PBEsol gives AlTiNbO6 (#102) (+3% uniaxial strain along [110]) an energy relative to the unstrained cell of 10.47 meV/atom and a uniaxial stress, positive in tension of 10.96 GPa. PBE gives In2PAs (#31) (-0.5% uniaxial strain along [100]) a lattice constant a of 4.262 Å, a lattice constant b of 8.585 Å, a lattice constant c of 6.068 Å, a density of 5.019 g/cm³, a mean distance to the nearest neighbour of 2.598 Å and a shortest distance from In to its first shell of neighbours of 2.579 Å. PBE predicts that Au2In3Sb (#160) has a formation energy of -0.11 eV per atom. PBE predicts that LiZnP (F-43m) (+2% biaxial strain in the (001) plane) (remark: doubtful) has a static dielectric constant of 17.2. Experimentally, unstrained LiZnP (zincblende, F-43m) has a static permittivity of 9.6. PBE+D3(BJ) predicts that NbMo3S8 (#44) (+0.5% biaxial strain in the (001) plane) (remark: doubtful) has a density of states within about 0.4 eV of the Fermi level of 0.241 states/eV per atom. GFN1-xTB (tight binding) predicts that BN (#194) (+1% biaxial strain in the (0001) plane) has an energy relative to the unstrained cell of 6.038 meV/atom and a mean in-plane stress, positive in tension of 10.28 GPa. PET-OMat-S (machine-learned potential) gives Cd5SSe3Te (#44) a lowest optical phonon at the zone centre (negative if imaginary) of 30.16 cm⁻¹. PBE gives NbTa3Si4 (Pmmm) a density of states within about 0.2 eV of the Fermi level of 0.438 states/eV per atom.